1. UBiBa₂O₆ (#148): r²SCAN cell volume per atom 17.2 A^3/atom
2. thallium hexachloroplatinate (Tl₂PtCl₆) (#225): HSE calculated E_gap 2.76 eV